La5Sb4Te [Immm] was studied in r2SCAN+rVV10, where its formation enthalpy equals -1.62 eV atom⁻¹.
Within r2SCAN meta-GGA, tetragonal Co₉Si₄B₂ [I4̄2m, no. 121] is found to have a net magnetic moment μ of 0.42 μB/atom.
Within r2SCAN+rVV10, trigonal InGe₂SbTe₅ [P3m1, no. 156] is found to have an atomic volume of 29.8 Å3/atom.
Within r2SCAN meta-GGA, the (001) facet of orthorhombic distrontium silicide is found to have a r2SCAN molecular adsorption energy of CH₄ of -0.13 eV.
monoclinic MgCo₁₆Ge₇O₃₂ [Cm, no. 8] was studied in HSE06 hybrid DFT, where its calculated E_g equals 1.45 eV.
orthorhombic BiTiNbO₆ [Pna2₁, no. 33] was studied in r2SCAN+U (remark: the crystal is unstable), where its energy required to liberate one O₂ molecule equals 5.10 eV per molecule.
tetragonal Mg₂AgIn [P4/mmm, no. 123] was studied in r2SCAN meta-GGA, where its atomic volume equals 20.2 Å3/atom.
monoclinic Sr₃Al₂P₄ [C2/c, no. 15] was studied in r2SCAN meta-GGA, where its r2SCAN electronic dielectric constant equals 7.27.
Cs2BeF4 [Pnma] was studied in r2SCAN+rVV10, where its shear modulus equals 15 GPa and its Young modulus equals 39 GPa.
orthorhombic Y₄CdS₂ [Cmcm, no. 63] was studied in r2SCAN meta-GGA, where its crystal density equals 5.04 g cm⁻³, its energy relative to competing phases equals 0 meV/atom, its cohesive energy equals 4.79 eV atom⁻¹ and its density of states at the Fermi level equals 0.69 per eV per atom.
Within r2SCAN+rVV10, hexagonal Th₂Mg₃Cd [P6₃/mmc, no. 194] is found to have a largest atom-resolved magnetic moment of 0.26 Bohr magnetons, a magnetization of 0.00 T, an abs(P(E_F)) of 0.00 % and an E(lowest non-FM order) − E(FM) of -17 meV per magnetic atom.
tetragonal AuSn₃Se₂ [P4/nmm, no. 129] was studied in r2SCAN meta-GGA, where its atomic volume equals 28.9 Å3/atom.
Within r2SCAN+rVV10, tetragonal NaIn₅Te₈ [P4̄2m, no. 111] is found to have an atomic volume of 36.9 Å3/atom.
The (111) surface of Ce3FeC3 [Cmcm] was studied in r2SCAN meta-GGA, where its E_surf equals 1.27 J m-2.
Within r2SCAN meta-GGA, the (211) facet of A15 Mo₃Ge is found to have a work function Φ of 4.24 eV.
Within r2SCAN meta-GGA, tetragonal AgHg₂AlSe₄ [I4̄2m, no. 121] is found to have a r2SCAN electronic dielectric constant of 8.96.
Within r2SCAN+rVV10, monoclinic Y₅BiTe₅ [C2/m, no. 12] is found to have a degree of elongation of the equilibrium particle shape of 1.03, a flatness of the equilibrium crystal habit of 1.09, a relative area of the most exposed facet family in the Wulff construction of 35 %, a Wulff-averaged surface energy of 0.572 J m-2, an E_f of a 5 nm nanoparticle of -1.403 eV atom⁻¹ and a sphericity of the equilibrium crystal shape of 0.82.
Ni6AlSi [P4/mmm] was studied in OFR2, where its atomic volume equals 10.6 Å3/atom.
Within r2SCAN+rVV10, rhombohedral Pb₄Sb₃ [R3̄m, no. 166] is found to have a bulk modulus of 39 GPa.
tetragonal MgGa₂SiN₄ [I4̄2m, no. 121] was studied in HSE06 hybrid DFT, where its calculated direct gap E_g^dir equals 4.38 eV, its calculated E_gap with SO coupling equals 4.20 eV, its crystal density equals 4.71 g cm⁻³ and its energy relative to competing phases equals 30 meV/atom.
The point defect Pᵢ in rhombohedral HgCdTeSe [R3m, no. 160] was studied in r2SCAN+rVV10, where its binding energy (BE) of one additional P atom equals -1.99 eV, its volume occupied by a single inserted P atom equals 13.8 Å3 and its net spin moment change of the simulation cell after inserting one phosphorus atom equals 1 Bohr magnetons.
hexagonal NaGeN [P6₃mc, no. 186] was studied in HSE06 hybrid DFT, where its calculated direct gap E_g^dir equals 3.01 eV and its calculated E_gap with SO coupling equals 2.66 eV.
monoclinic Ba₆GeO₂ [C2/m, no. 12] was studied in r2SCAN+rVV10, where its largest atom-resolved magnetic moment equals 0.05 Bohr magnetons, its magnetization equals 0.00 T, its abs(P(E_F)) equals 69 % and its E(lowest non-FM order) − E(FM) equals 64 meV per magnetic atom.
Within r2SCAN meta-GGA, the (111) facet of tetragonal Y₅Si₄ [P4₁2₁2, no. 92] is found to have an E_surf of 1.29 J m-2.